Computed values

| crystal | symmetry | theory | result |
|---|---|---|---|
| Ca3LaCr2O8 | Amm2 | PBE+U | net magnetic moment μ 0.07 Bohr magnetons per atom |
| SnSiO4 | F-43m | LDA | electron effective mass 0.48 m_e |